Simulation summary

- titanium nickel silicide (TiNi4Si5) (P4/mmm): PBEsol density of states within about 0.2 eV of the Fermi level 0.383 states/eV per atom
- intermetallic IrCuAl2 (Cmme), at 1.5 GPa: r²SCAN+SOC calculated band gap 0.00 eV
- In2Ti2O7 (C2/m): vdW-DF (remark: without LO-TO splitting) top optical phonon 831 cm⁻¹
- VSc3C2P2 (P-3m1): HSEsol calculated band gap 0.00 eV
- Hf2TeSe6 (P-31m): rev-vdW-DF2 mean electron mass 0.97 electron masses
- Sn3Si2GeN8 (Cm), at 2.5 GPa: PET-OMAD-S (machine-learned potential) volume 10.9 Å³ per atom
- In3AlScYTe6 (C2), C2 ordering, 47% unlike pairs: HSE06 calculated band gap 1.00 eV
- Be3Cd3SSe5 (Cm): HSE06 energy of formation -0.76 eV per atom